At the PBEsol level, Rb4Pd2Se3S (Cm) (remark: doubtful) shows a direction-averaged optical dielectric constant of 6.287 and a mean long-wavelength refractive index of 2.507.
According to PBEsol+D3, Zn2Ge2P3Sb (No. 5) has an average electron effective mass of 0.08 m0.
At the r²SCAN+D3(BJ) level, cadmium bromide (No. 156) shows a ρ_calc of 5.202 g/cm^3, a ⟨dNN⟩ of 2.784 Å, a lattice parameter a of 3.989 Å, a cell length c of 18.92 Å and a mean Br-site bond distance (CN = 3) of 2.784 Å. In the lab, CdBr2 (R-3m) shows a density of 5.19 g/cm³ (298 K).
According to r2SCAN, CaO2 (C2/c) (-4.5% biaxial strain in the (001) plane) has a minimum optical phonon frequency ω_min at the Γ point (imaginary modes negative) of 178.5 1/cm, a mean κ_lat (T = 300 K) of 18.60 W/m-K and a directionally averaged lattice thermal conductivity at room temperature without isotope scattering of 18.87 W/m-K.
At the r²SCAN+D3(BJ) level, lithium zirconium chloride (No. 148) shows a mean atomic volume of 22.4 A^3/atom.
At the HSE06 level, tungsten oxytetrachloride (No. 79) (+1% equibiaxial strain in (001), other strain components zero) shows a calculated bandgap of 2.58 eV.
According to r2SCAN, ordered Sn0.5Ge0.5Te (No. 8) has a ΔHf of -0.14 eV per atom.
According to HSE06+D3(BJ), AuSbS2 (No. 62) has a ΔHf of -0.14 eV per atom.
According to rigid-ion Morse (force field), Sc2SnGeO7 (No. 8) (remark: doubtful: it relaxed to a cell whose proportions differ from the given one's by over 8%) has a mean atomic volume of 13.9 A^3/atom.
At the r2SCAN level, Ni5GeSn (P4/mmm) shows a mean atomic volume of 13.0 A^3/atom.
According to r2SCAN, CoAg2Cu (No. 123) has a ρ_calc of 9.729 g/cm^3, a ⟨dNN⟩ of 2.716 Å, a lattice parameter a of 2.736 Å, a cell length c of 7.712 Å and a mean Ag-site bond distance (CN = 12) of 2.733 Å.
At the BEEF-vdW level, antiperovskite Cr3PtN (remark: not the ground state; doubtful; without LO-TO splitting) shows a highest phonon wavenumber at q = 0 (without LO–TO splitting) of 645 1/cm.